amorphous phase of Hf2Si2O5N2, reaction Si-N + HBr → Si-Br + H-N of one molecule with one Si-N bond, at one 1.75 Å bond picked for a low transition state and as typical, with the attacked Si bonded to 2 O and 2 N, and the leaving N to 3 Si at angles of 110° and 120° to the bond by r²SCAN on r²SCAN+rVV10 geometries (remark: the same calculation in r2SCAN+rVV10 missed its lab check on reaction energies; a learned potential made the glass; other bonds change too; the search is unsure in glasses with a metal; the attacked bond doesn't fully break) -> reaction energy (from the free gas and the empty glass, negative if favourable) 1.33 eV
bare rutile TiO2(110), ordered monolayer of the sulfonic acid C8H18O3S (R-SO3H → RSO3* + H*, R = octyl, H* on a surface anion), 5.23 molecules per nm², 2 per cell by rev-vdW-DF2 (remark: this kind of calculation missed its lab check; sensitive to the slab's thickness; such changes were mostly too negative; not every molecule is bonded to the surface; protons moved, so the layer isn't quite the equation's product) -> change in work function on coating (the step in the vacuum level, with no band bending) -0.95 eV
amorphous phase of Na2Si2O5, reaction Si-O + HF → Si-F + H-O of one molecule with one Si-O bond, at one 1.57 Å bond picked for a low transition state, with the attacked Si bonded to 4 O, and the leaving O to 1 Si and 3 Na at angles of 94°, 99° and 127° to the bond, with the molecule beside it, before it reacts by r²SCAN+rVV10 (remark: a learned potential made the glass; other bonds change too) -> Bader charge of the attacked Si 3.22 e, Bader charge of the leaving O -1.61 e, Bader charge of the molecule's F -0.81 e, Bader charge of the transferred H 0.72 e
β-Si3N4, Al substituting for Si next to C substituting for Si (Al(Si)–C(Si)), net spin moment: 1 μB for charge 0, 0 μB for charge -1, metastable defect configuration for charge -1 by DFT-HSE06 (remark: such values missed their lab check) -> relaxation energy (charge 0, from the geometry of charge -1) 0.87 eV, Huang Rhys factor (charge 0, from the geometry of charge -1) 13, effective phonon energy (charge 0, along the 0/-1 configuration coordinate) 59 meV, relaxation energy (charge -1, from the geometry of charge 0) 0.96 eV, Huang Rhys factor (charge -1, from the geometry of charge 0) 13, effective phonon energy (charge -1, along the 0/-1 configuration coordinate) 64 meV
hydroxyl-covered monoclinic HfO2(001) with a bridging OH density of 7.6 × 10¹⁴ cm⁻², C atom (in C8H24N4Ta; bonded to 3 H and N; one of 8 alike) of the adsorbed product of the step O-H* + Ta(NMe2)5 → O-Ta(NMe2)4* + HNMe2, areal coverage of 0.95 per square nanometer by HSE06 ΔSCF on r²SCAN+rVV10 geometries (remark: not checked against measurements; the product may have lower forms) -> core-level C 1s binding-energy shift (relative to C bonded to 3 H and N in gaseous Ta(NMe2)5) -0.17 eV
isolated gold adatom on the (111) surface of platinum subjected to 3% tensile biaxial strain by r²SCAN+rVV10 (remark: this method missed its lab check on metal adatoms; the slab's magnetism may be an artefact) -> adsorption energy from the free atom (negative if bound) -3.582 eV
a shorted capacitor of polar (Pca21) Hf0.5Zr0.5O2 (001) between W(110) electrodes, 8 cation planes thick, ordered alloy, bcc W strained to fit the film, abrupt single-domain model, polarization counted from cubic fluorite, with Sr in place of all the outermost cations and 1 O removed for each outermost cation at its top interface, polarized away from the top interface, at the interface that the polarization points away from by r²SCAN+rVV10 (remark: not checked against measurements; the film reconstructed here) -> distance from the film's outermost cations to the electrode's first plane 3.12 Å, buckling of the electrode's first plane 0.46 Å, Bader charge of the nearer half of the electrode 1.67 e/nm²
gaseous ZnMeBr, name: bromo(methyl)zinc by G0W0@ωB97X-D3(BJ)//ωB97X-D3(BJ) (remark: not checked against measurements) -> binding energy of occupied level 8 (counted from the highest, with levels of like energy grouped) 23.5 eV
O penetration into C49-TiSi2 through its Si-terminated (021) surface, axes a < c < b, the most weakly bound atom of an adsorbed layer of 9.8 O atoms/nm² (8 per cell), with the others left on the surface, from its most stable site up to 2.37 Å deep to that 2.37 to 4.73 Å deep by rev-vdW-DF2 + harmonic transition-state theory (remark: not checked against measurements; the real surface would probably be partly covered by its own adatoms; the layer reconstructs the surface, and other reconstructions may be lower; a whole plane shifted sideways, so it may depend on the slab's size; metastable, as a structure with another adatom moved lies over 1 eV lower) -> log10 of the rate constant in s⁻¹ (200 °C) -4.3, log10 of the rate constant in s⁻¹ (300 °C) -1.2, log10 of the rate constant in s⁻¹ (400 °C) 0.9
H at an interstitial site in amorphous In-Hf oxide (In:Hf = 5:1 at. ratio) by HSE06 (relaxed in HSE06) (remark: a learned potential made the glass; not checked against measurements; the RPA puts such levels lower in energy; some of its traps are shallow in r2SCAN, and may ionise in a larger cell) -> standard deviation over sites of the transition level (+1/-1) 0.25 eV, standard deviation over sites of the transition level (+1/-1, after any downhill hop at each charge) 0.23 eV
the aqueous cleavage of the Si-O bond of Si(OH)2F-OSiH3 (a cluster model of SiO2) by HF2⁻, 4 further explicit waters, etchant at 1 mol/L, associative path by ωB97M-V/C-PCM//B3LYP-D4 (remark: this method missed its lab check) -> Gibbs energy of the reactant complex relative to the separated reactants (25 °C) 5.2 kJ/mol, Gibbs energy of the first transition state relative to the separated reactants (Si-F forms, 25 °C) 26.1 kJ/mol, Gibbs energy of the first intermediate relative to the separated reactants (adduct, 25 °C) 4.0 kJ/mol, Gibbs energy of the second intermediate relative to the separated reactants (adduct, 25 °C) 31.8 kJ/mol, Gibbs energy of the third transition state relative to the separated reactants (Si-O breaks, 25 °C) 32.3 kJ/mol, Gibbs energy of the product complex relative to the separated reactants (25 °C) -7.0 kJ/mol
clean MgO(100), etch step CCl4(g) → CCl3 (on 2 Mg) + Cl (on 2 Mg), where the CCl3 is held only through its Cl, with no bond from its C to the surface (CCl4 breaking its C-Cl bond), supercell cross-section 1.41 nm² by HSE06-D3(BJ)//r²SCAN+rVV10 (remark: a far lower form of the product probably exists) -> calculated gap of the thin slab with its surface states (with the products adsorbed) 2.11 eV